Calculated properties

Within DFT (PBEsol), a neutral N monovacancy (next to 2 Al and 4 Sc) in ordered Sc0.5Al0.5N [#47] (under +1.6% of biaxial strain in the (100) plane ({110} on the underlying cubic axes), 64-atom cell, from the pure elements) is found to have an energy of formation of 3.5 eV.

A neutral Ga monovacancy in wurtzite GaN [#186] (36-atom cell, Ga-rich) was studied in SevenNet-l3i5+D3(BJ) (machine-learned potential), where its energy of formation equals 7.3 eV.

Neutral antisite Sc on the In sublattice in InN3Sc2 [#164] (36-atom cell, from the pure elements) was studied in PET-OMat-S (machine-learned potential), where its energy of formation equals -4.3 eV.

Neutral O at an interstitial site in Al2AsInP2 [#156] (24-atom cell, from the pure elements) was studied in vdW-DF2 (remark: doubtful: it includes the strain energy of another functional's geometry), where its energy of formation equals -1.8 eV.

Within DFT (PBEsol), a neutral Ga monovacancy in a sheet of GaSe (36-atom cell, Se-rich) is found to have an energy of formation of 1.7 eV.

Within revPBE, a neutral Cu monovacancy in Al2Cu [#63] (36-atom cell, Al-rich) (remark: doubtful: it includes the strain energy of another functional's geometry) is found to have an energy of formation of 0.6 eV.

Within DFT (PBE), a neutral Nb vacancy in NbSiC2 [P63mc] (32-atom cell, from the pure elements) (remark: doubtful: it includes the strain energy of another functional's geometry) is found to have an energy of formation of 3.0 eV.

A neutral K vacancy in K2PdCl4 [P4/mmm] (under +0.75% of biaxial strain in the (001) plane, 28-atom cell, from the pure elements) was studied in DFT (LDA) (remark: doubtful: it includes the strain energy of another functional's geometry), where its energy of formation equals 4.7 eV.

Within DFT (r2SCAN), a neutral P-on-As antisite (site 2 of 2) in Al4PAs3 [Amm2] (64-atom cell, from the pure elements) (remark: doubtful: it includes the strain energy of another functional's geometry) is found to have an energy of formation of -0.2 eV.

A neutral lattice vacancy in fcc In (27-atom cell, from the pure elements) was studied in DFT (PBEsol) (remark: doubtful: it includes the strain energy of another functional's geometry), where its energy of formation equals 0.7 eV. In experiments on In (I4/mmm), the vacancy formation energy is 0.49 eV.

Within PET-OMat-S+D3(BJ) (machine-learned potential), neutral antisite Mg on the Zn sublattice in ordered Mg0.5Zn0.5O [#156] (36-atom cell, from the pure elements) is found to have an energy of formation of -2.5 eV.

A neutral Ti monovacancy in CRuTiV [#164] (32-atom cell, from the pure elements) was studied in DFT (r2SCAN), where its energy of formation equals 5.0 eV.

A neutral C monovacancy (site 3 of 3) in ordered Hf0.8Zr0.2C [#166] (30-atom cell, from the pure elements) was studied in DFT (PBEsol), where its energy of formation equals 1.1 eV.

Within MACE-MPA-0 (machine-learned potential), a neutral Si monovacancy (site 3 of 4) in GeSi2 [#12] (72-atom cell, Ge-rich) is found to have an energy of formation of 2.0 eV.

A neutral Sn monovacancy in ordered Sn0.5Ge0.5O [#129] (32-atom cell, from the pure elements) was studied in rev-vdW-DF2, where its energy of formation equals 3.2 eV.

Within DFT (r2SCAN), a neutral Ni monovacancy in NiAs-type BiNi [#194] (32-atom cell, Ni-rich) is found to have an energy of formation of 0.0 eV.

Within DFT (LDA), neutral H at an interstitial site in C2TaZr [#166] (28-atom cell, from the pure elements) is found to have an energy of formation of 1.1 eV.

Within DFT (PBEsol), a neutral O monovacancy (3-fold site) in ordered Sn0.5Si0.5O2 [#113] (24-atom cell, from the pure elements) is found to have an energy of formation of 4.3 eV.

Within DFT (PBE), neutral antisite Cd on the Mg sublattice in ordered Mg0.5Cd0.5Se0.25Te0.75 [#47] (32-atom cell, from the pure elements) (remark: doubtful: it includes the strain energy of another functional's geometry) is found to have an energy of formation of 1.2 eV.

A neutral Ni monovacancy in CrB-type BNi (24-atom cell, B-rich) was studied in PET-MAD-S 1.6 (machine-learned potential), where its energy of formation equals 1.3 eV.

Within DFT (PBEsol), a neutral Pt monovacancy in fluorite-type Al2Pt (24-atom cell, Pt-rich) is found to have an energy of formation of 3.7 eV.

Within revPBE, a neutral Si monovacancy (site 4 of 4) in ordered Zr0.5Ti0.5Si2 [#38] (30-atom cell, from the pure elements) (remark: doubtful: it includes the strain energy of another functional's geometry) is found to have an energy of formation of 1.3 eV.

Neutral antisite Hf on the Zr sublattice in ordered Hf0.5Zr0.5O2 [#7] (24-atom cell, from the pure elements) was studied in LAK (remark: doubtful: it includes the strain energy of another functional's geometry), where its energy of formation equals -0.4 eV.

A neutral Co vacancy in CoCuSn2 [P-3m1] (36-atom cell, from the pure elements) was studied in PET-OMat-S (machine-learned potential), where its energy of formation equals 0.3 eV.